Calculated properties

Compound  Symmetry  Theory  Remark  Result
Ca5Cr3O13  P1  r2SCAN+U shifted to the HSE06 gap  -  calculated absorption onset relative to the band gap 0.00 eV; direct absorption onset at α = 10 μm⁻¹ 1.37 eV; absorption coefficient at 589 nm from direct transitions 1.1 per μm; ideal solar cell efficiency η (thickness L = 0.5 μm, direct absorption) 30.4 %
rhombohedral Rb4ZnSb2  R-3m, rhombohedral  r2SCAN+rVV10 shifted to the HSE06 gap  -  calculated absorption onset relative to the band gap 0.68 eV; direct absorption onset at α = 10 μm⁻¹ 2.48 eV; absorption coefficient at 589 nm from direct transitions 0.84 per μm; ideal solar cell efficiency η (thickness L = 0.5 μm, direct absorption) 14.8 %
triclinic V4O5(PO4)2  P1, triclinic  r2SCAN+U shifted to the HSE06 gap  -  calculated absorption onset relative to the band gap 0.10 eV; direct absorption onset at α = 10 μm⁻¹ 2.82 eV; absorption coefficient at 589 nm from direct transitions 0.00 per μm; ideal solar cell efficiency η (thickness L = 0.5 μm, direct absorption) 7.9 %
Ag3RhCl6  P21/c  r2SCAN shifted to the HSE06 gap  -  calculated absorption onset relative to the band gap 0.34 eV; direct absorption onset at α = 10 μm⁻¹ 2.97 eV; absorption coefficient at 589 nm from direct transitions 0.00 per μm; ideal solar cell efficiency η (thickness L = 0.5 μm, direct absorption) 5.9 %
triclinic SeAt  P-1, triclinic  r2SCAN+rVV10 shifted to the HSE06 gap  -  calculated absorption onset relative to the band gap 0.18 eV; direct absorption onset at α = 10 μm⁻¹ 1.52 eV; absorption coefficient at 589 nm from direct transitions 24 per μm; ideal solar cell efficiency η (thickness L = 0.5 μm, direct absorption) 27.3 %
AgCuSO4  I-4  r2SCAN shifted to the HSE06 gap  -  calculated absorption onset relative to the band gap 1.06 eV; direct absorption onset at α = 10 μm⁻¹ 5.25 eV; absorption coefficient at 589 nm from direct transitions 0.00 per μm; ideal solar cell efficiency η (thickness L = 0.5 μm, direct absorption) 4.0 %
tetragonal Ga2Po5  I4/m, tetragonal  r2SCAN shifted to the HSE06 gap with spin–orbit coupling  -  calculated absorption onset relative to the band gap 0.08 eV; direct absorption onset at α = 10 μm⁻¹ 0.99 eV; absorption coefficient at 589 nm from direct transitions 59 per μm; ideal solar cell efficiency η (thickness L = 0.5 μm, direct absorption) 18.8 %
orthorhombic HgZnI2  Cmme, orthorhombic  r2SCAN+rVV10 shifted to the HSE06 gap  -  calculated absorption onset relative to the band gap 0.89 eV; direct absorption onset at α = 10 μm⁻¹ 3.65 eV; absorption coefficient at 589 nm from direct transitions 0.00 per μm; ideal solar cell efficiency η (thickness L = 0.5 μm, direct absorption) 1.3 %
orthorhombic K2Na3SiP3  Pnma, orthorhombic  r2SCAN+rVV10 shifted to the HSE06 gap  -  calculated absorption onset relative to the band gap 0.33 eV; direct absorption onset at α = 10 μm⁻¹ 2.60 eV; absorption coefficient at 589 nm from direct transitions 1.5 per μm; ideal solar cell efficiency η (thickness L = 0.5 μm, direct absorption) 19.8 %
tetragonal MgGeP2  P-4m2, tetragonal  r2SCAN shifted to the HSE06 gap  -  calculated absorption onset relative to the band gap 0.14 eV; direct absorption onset at α = 10 μm⁻¹ 2.71 eV; absorption coefficient at 589 nm from direct transitions 5.1 per μm; ideal solar cell efficiency η (thickness L = 0.5 μm, direct absorption) 27.5 %
tetragonal LiTlHg2S4  I-42m, tetragonal  r2SCAN+rVV10 shifted to the HSE06 gap  -  calculated absorption onset relative to the band gap 0.03 eV; direct absorption onset at α = 10 μm⁻¹ 2.36 eV; absorption coefficient at 589 nm from direct transitions 8.1 per μm; ideal solar cell efficiency η (thickness L = 0.5 μm, direct absorption) 32.3 %
tetragonal CdZnGe2P4  I-4, tetragonal  r2SCAN shifted to the HSE06 gap  -  calculated absorption onset relative to the band gap 0.15 eV; direct absorption onset at α = 10 μm⁻¹ 2.59 eV; absorption coefficient at 589 nm from direct transitions 2.1 per μm; ideal solar cell efficiency η (thickness L = 0.5 μm, direct absorption) 20.9 %
tetragonal Sr2CaBiN  P4/mmm, tetragonal  r2SCAN+rVV10 shifted to the HSE06 gap  -  calculated absorption onset relative to the band gap 0.05 eV; direct absorption onset at α = 10 μm⁻¹ 2.03 eV; absorption coefficient at 589 nm from direct transitions 12 per μm; ideal solar cell efficiency η (thickness L = 0.5 μm, direct absorption) 19.4 %
monoclinic DyHoTm2N4  P2/m, monoclinic  r2SCAN shifted to the HSE06 gap  4f levels left out  calculated absorption onset relative to the band gap 0.38 eV; direct absorption onset at α = 10 μm⁻¹ 1.46 eV; absorption coefficient at 589 nm from direct transitions 20 per μm; ideal solar cell efficiency η (thickness L = 0.5 μm, direct absorption) 20.8 %
monoclinic Sr6Co5O15  C2, monoclinic  r2SCAN+U shifted to the HSE06 gap  -  calculated absorption onset relative to the band gap 0.04 eV; direct absorption onset at α = 10 μm⁻¹ 3.33 eV; absorption coefficient at 589 nm from direct transitions 0.00 per μm; ideal solar cell efficiency η (thickness L = 0.5 μm, direct absorption) 11.5 %
monoclinic PbMnCr2O8  C2/m, monoclinic  r2SCAN+U shifted to the HSE06 gap  -  calculated absorption onset relative to the band gap 0.10 eV; direct absorption onset at α = 10 μm⁻¹ 2.56 eV; absorption coefficient at 589 nm from direct transitions 0.00 per μm; ideal solar cell efficiency η (thickness L = 0.5 μm, direct absorption) 15.8 %
monoclinic TaCl4  C2/m, monoclinic  r2SCAN+rVV10 shifted to the HSE06 gap  -  calculated absorption onset relative to the band gap 0.76 eV; direct absorption onset at α = 10 μm⁻¹ 3.79 eV; absorption coefficient at 589 nm from direct transitions 0.00 per μm; ideal solar cell efficiency η (thickness L = 0.5 μm, direct absorption) 6.1 %
orthorhombic Ba2MnGaS5  Cmc21, orthorhombic  r2SCAN+rVV10 shifted to the HSE06 gap  -  calculated absorption onset relative to the band gap 0.03 eV; direct absorption onset at α = 10 μm⁻¹ 2.86 eV; absorption coefficient at 589 nm from direct transitions 5.8 per μm; ideal solar cell efficiency η (thickness L = 0.5 μm, direct absorption) 20.1 %
monoclinic CsYSnTe3  P21/m, monoclinic  r2SCAN+rVV10 shifted to the HSE06 gap  -  calculated absorption onset relative to the band gap 0.11 eV; direct absorption onset at α = 10 μm⁻¹ 1.83 eV; ideal solar cell efficiency η (thickness L = 0.5 μm, direct absorption) 29.5 %
K2CaMgP2  Ibam  r2SCAN+rVV10 shifted to the HSE06 gap  -  calculated absorption onset relative to the band gap 0.33 eV; direct absorption onset at α = 10 μm⁻¹ 3.06 eV; absorption coefficient at 589 nm from direct transitions 0.00 per μm; ideal solar cell efficiency η (thickness L = 0.5 μm, direct absorption) 8.4 %
monoclinic In2S3  Cm, monoclinic  r2SCAN+rVV10 shifted to the HSE06 gap  -  calculated absorption onset relative to the band gap 0.45 eV; direct absorption onset at α = 10 μm⁻¹ 3.04 eV; absorption coefficient at 589 nm from direct transitions 0.00 per μm; ideal solar cell efficiency η (thickness L = 0.5 μm, direct absorption) 12.1 %
Pb4GeTeS4  R3m  r2SCAN shifted to the HSE06 gap with spin–orbit coupling  -  calculated absorption onset relative to the band gap 0.05 eV; direct absorption onset at α = 10 μm⁻¹ 1.27 eV; absorption coefficient at 589 nm from direct transitions 39 per μm; ideal solar cell efficiency η (thickness L = 0.5 μm, direct absorption) 13.8 %
tetragonal Zr2Ni2GaBi  I-42d, tetragonal  r2SCAN shifted to the HSE06 gap  -  calculated absorption onset relative to the band gap 0.31 eV; direct absorption onset at α = 10 μm⁻¹ 1.34 eV; absorption coefficient at 589 nm from direct transitions 46 per μm; ideal solar cell efficiency η (thickness L = 0.5 μm, direct absorption) 15.2 %
rhombohedral Ag3TeS3Br  R3m, rhombohedral  r2SCAN+rVV10 shifted to the HSE06 gap  -  calculated absorption onset relative to the band gap 0.17 eV; direct absorption onset at α = 10 μm⁻¹ 2.72 eV; absorption coefficient at 589 nm from direct transitions 0.00 per μm; ideal solar cell efficiency η (thickness L = 0.5 μm, direct absorption) 14.9 %